Within r2SCAN+rVV10, CsGeH3 (space group R3m, #160) is found to have a pressure coefficient of the mean refractive index of 94.24 10⁻³ per GPa, a max. stress optical coefficient (SOC) of 21.3 per TPa, a max. AOFM for longitudinal acoustic waves of 205.73 10⁻¹⁵ s³/kg and a maximum n⁷p²/(ρv) for Brillouin scattering of 1704.1 10⁻⁹ m² s/kg. Na3SbSe3 (space group P213) was studied in r2SCAN+rVV10, where its pressure coefficient of the mean refractive index equals 66.31 10⁻³ per GPa, its max. stress optical coefficient (SOC) equals 27.85 per TPa, its max. AOFM for longitudinal acoustic waves equals 124.67 10⁻¹⁵ s³/kg and its maximum n⁷p²/(ρv) for Brillouin scattering equals 1948 10⁻⁹ m² s/kg. MoTe3O9 (space group P31c) was studied in r2SCAN+rVV10, where its pressure coefficient of the mean refractive index equals 29.36 10⁻³ per GPa, its max. stress optical coefficient (SOC) equals 6.49 per TPa, its max. AOFM for longitudinal acoustic waves equals 47.10 10⁻¹⁵ s³/kg and its maximum n⁷p²/(ρv) for Brillouin scattering equals 1127.6 10⁻⁹ m² s/kg. Within r2SCAN+rVV10, K2Ge2O3 (space group I213) is found to have a pressure coefficient of the mean refractive index of 14.96 10⁻³ per GPa, a max. stress optical coefficient (SOC) of 11.3 per TPa, a max. AOFM for longitudinal acoustic waves of 9.38 10⁻¹⁵ s³/kg and a maximum n⁷p²/(ρv) for Brillouin scattering of 359.1 10⁻⁹ m² s/kg. Cs4TeI2 (space group I4/mmm, #139) was studied in r2SCAN+rVV10, where its pressure coefficient of the mean refractive index equals 41.11 10⁻³ per GPa, its max. stress optical coefficient (SOC) equals 14.33 per TPa, its max. AOFM for longitudinal acoustic waves equals 32.66 10⁻¹⁵ s³/kg and its maximum n⁷p²/(ρv) for Brillouin scattering equals 293 10⁻⁹ m² s/kg. NaAgZnSiS4 (space group Pc) was studied in r2SCAN+rVV10, where its pressure coefficient of the mean refractive index equals 7.90 10⁻³ per GPa, its max. stress optical coefficient (SOC) equals 33.3 per TPa, its max. AOFM for longitudinal acoustic waves equals 7.04 10⁻¹⁵ s³/kg and its maximum n⁷p²/(ρv) for Brillouin scattering equals 320.2 10⁻⁹ m² s/kg. Within r2SCAN+rVV10, SiS2 (space group Fdd2, #43) is found to have a pressure coefficient of the mean refractive index of 57.89 10⁻³ per GPa, a max. stress optical coefficient (SOC) of 28.06 per TPa, a max. AOFM for longitudinal acoustic waves of 106.30 10⁻¹⁵ s³/kg and a maximum n⁷p²/(ρv) for Brillouin scattering of 1860 10⁻⁹ m² s/kg. MoTl2S4 (space group Pnma, #62) was studied in r2SCAN+rVV10, where its pressure coefficient of the mean refractive index equals 112.69 10⁻³ per GPa, its max. stress optical coefficient (SOC) equals 92 per TPa, its max. AOFM for longitudinal acoustic waves equals 712.37 10⁻¹⁵ s³/kg and its maximum n⁷p²/(ρv) for Brillouin scattering equals 5012.7 10⁻⁹ m² s/kg. rutile SnO2 (space group P42/mnm) was studied in DFT-r2SCAN, where its pressure coefficient of the mean refractive index equals -4.94 10⁻³ per GPa, its max. stress optical coefficient (SOC) equals 6.51 per TPa, its max. AOFM for longitudinal acoustic waves equals 3.68 10⁻¹⁵ s³/kg and its maximum n⁷p²/(ρv) for Brillouin scattering equals 312.4 10⁻⁹ m² s/kg. Cs2TeSe2 (space group Cmc21, #36) was studied in r2SCAN+rVV10, where its pressure coefficient of the mean refractive index equals 161.35 10⁻³ per GPa, its max. stress optical coefficient (SOC) equals 176.2 per TPa, its max. AOFM for longitudinal acoustic waves equals 951.01 10⁻¹⁵ s³/kg and its maximum n⁷p²/(ρv) for Brillouin scattering equals 14380.8 10⁻⁹ m² s/kg. Within r2SCAN+rVV10, KBiCl4 (space group P-1) is found to have a pressure coefficient of the mean refractive index of 37.90 10⁻³ per GPa, a max. stress optical coefficient (SOC) of 40.4 per TPa, a max. AOFM for longitudinal acoustic waves of 78.09 10⁻¹⁵ s³/kg and a maximum n⁷p²/(ρv) for Brillouin scattering of 688.9 10⁻⁹ m² s/kg. Within r2SCAN+rVV10, BiKS2 (space group R-3m, #166) is found to have a pressure coefficient of the mean refractive index of 6.76 10⁻³ per GPa, a max. stress optical coefficient (SOC) of 40.58 per TPa, a max. AOFM for longitudinal acoustic waves of 14.14 10⁻¹⁵ s³/kg and a maximum n⁷p²/(ρv) for Brillouin scattering of 524 10⁻⁹ m² s/kg. Bi2O3 (space group Iba2) was studied in r2SCAN+rVV10, where its pressure coefficient of the mean refractive index equals 38.62 10⁻³ per GPa, its max. stress optical coefficient (SOC) equals 21.24 per TPa, its max. AOFM for longitudinal acoustic waves equals 103.60 10⁻¹⁵ s³/kg and its maximum n⁷p²/(ρv) for Brillouin scattering equals 884.4 10⁻⁹ m² s/kg. TiZrO4 (space group P21, #4) was studied in r2SCAN+rVV10, where its pressure coefficient of the mean refractive index equals 7.36 10⁻³ per GPa, its max. stress optical coefficient (SOC) equals 20.03 per TPa, its max. AOFM for longitudinal acoustic waves equals 19.00 10⁻¹⁵ s³/kg and its maximum n⁷p²/(ρv) for Brillouin scattering equals 1694 10⁻⁹ m² s/kg. tetragonal zircon VBiO4 was studied in r2SCAN+D4, where its pressure coefficient of the mean refractive index equals 5.34 10⁻³ per GPa, its max. stress optical coefficient (SOC) equals 38.8 per TPa, its max. AOFM for longitudinal acoustic waves equals 9.18 10⁻¹⁵ s³/kg and its maximum n⁷p²/(ρv) for Brillouin scattering equals 448.8 10⁻⁹ m² s/kg. Ca5SnSi2O8I4 (space group P1) was studied in DFT-r2SCAN, where its pressure coefficient of the mean refractive index equals 19.88 10⁻³ per GPa, its max. stress optical coefficient (SOC) equals 13.19 per TPa, its max. AOFM for longitudinal acoustic waves equals 21.19 10⁻¹⁵ s³/kg and its maximum n⁷p²/(ρv) for Brillouin scattering equals 408.2 10⁻⁹ m² s/kg. Sn2Rb2Te3 (space group I213, #199) was studied in DFT-r2SCAN, where its pressure coefficient of the mean refractive index equals 167.68 10⁻³ per GPa and its maximum n⁷p²/(ρv) for Brillouin scattering equals 2851.4 10⁻⁹ m² s/kg. Within DFT-r2SCAN, Sn2CdTeO8 (space group C2/c, #15) is found to have a pressure coefficient of the mean refractive index of -5.16 10⁻³ per GPa, a max. stress optical coefficient (SOC) of 5.62 per TPa, a max. AOFM for longitudinal acoustic waves of 3.47 10⁻¹⁵ s³/kg and a maximum n⁷p²/(ρv) for Brillouin scattering of 167.7 10⁻⁹ m² s/kg. Within DFT-r2SCAN, CsKI2 (space group P4/mmm) is found to have a pressure coefficient of the mean refractive index of 43.78 10⁻³ per GPa, a max. stress optical coefficient (SOC) of 29.49 per TPa, a max. AOFM for longitudinal acoustic waves of 38.64 10⁻¹⁵ s³/kg and a maximum n⁷p²/(ρv) for Brillouin scattering of 298.5 10⁻⁹ m² s/kg. Within r2SCAN+rVV10, ErCl3 (space group C2/m, #12) is found to have a pressure coefficient of the mean refractive index of 43.55 10⁻³ per GPa, a max. stress optical coefficient (SOC) of 11.7 per TPa, a max. AOFM for longitudinal acoustic waves of 39.91 10⁻¹⁵ s³/kg and a maximum n⁷p²/(ρv) for Brillouin scattering of 330.6 10⁻⁹ m² s/kg. Within r2SCAN+rVV10, Sr2Ba2AsPH2 (space group P21, #4) is found to have a pressure coefficient of the mean refractive index of 25.92 10⁻³ per GPa, a max. stress optical coefficient (SOC) of 18.92 per TPa, a max. AOFM for longitudinal acoustic waves of 48.89 10⁻¹⁵ s³/kg and a maximum n⁷p²/(ρv) for Brillouin scattering of 1270 10⁻⁹ m² s/kg. Na3SbTe3 (space group R3c, #161) was studied in r2SCAN+rVV10, where its pressure coefficient of the mean refractive index equals 118.42 10⁻³ per GPa, its max. stress optical coefficient (SOC) equals 169.2 per TPa, its max. AOFM for longitudinal acoustic waves equals 1798.61 10⁻¹⁵ s³/kg and its maximum n⁷p²/(ρv) for Brillouin scattering equals 3368 10⁻⁹ m² s/kg. NbNaSiO5 (space group P21/c, #14) was studied in r2SCAN+rVV10, where its pressure coefficient of the mean refractive index equals 4.80 10⁻³ per GPa, its max. stress optical coefficient (SOC) equals 10.31 per TPa, its max. AOFM for longitudinal acoustic waves equals 18.23 10⁻¹⁵ s³/kg and its maximum n⁷p²/(ρv) for Brillouin scattering equals 516 10⁻⁹ m² s/kg. Within r2SCAN+rVV10, K3TeSe2Cl (space group Amm2, #38) is found to have a pressure coefficient of the mean refractive index of 48.29 10⁻³ per GPa, a max. stress optical coefficient (SOC) of 74.2 per TPa, a max. AOFM for longitudinal acoustic waves of 116.33 10⁻¹⁵ s³/kg and a maximum n⁷p²/(ρv) for Brillouin scattering of 2243.4 10⁻⁹ m² s/kg.